At the r2SCAN+DMFT at 600 K, paramagnetic level, Cu2NiSiO5 [C2/m] (double counting: following, kelvin: 600) shows a DMFT gap in the paramagnetic phase of 3.5 eV, a largest long-lived local moment along one axis in paramagnetic DMFT of 1.89 Bohr magnetons and a largest unscreened (instantaneous) local moment along one axis within DMFT of 1.92 Bohr magnetons.
According to r2SCAN+DMFT at 600 K, paramagnetic, orthorhombic Ni3As2O8 (double counting: following, kelvin: 600) has a DMFT gap in the paramagnetic phase of 4.4 eV, a largest long-lived local moment along one axis in paramagnetic DMFT of 1.88 Bohr magnetons and a largest unscreened (instantaneous) local moment along one axis within DMFT of 1.91 Bohr magnetons.
At the r2SCAN+DMFT at 600 K with a fixed double counting, paramagnetic level, Mn6ZrSi6 [P6/mmm, #191] (double counting: fixed, kelvin: 600) shows a DMFT gap in the paramagnetic phase of 0.0 eV and a largest unscreened (instantaneous) local moment along one axis within DMFT of 2.16 Bohr magnetons.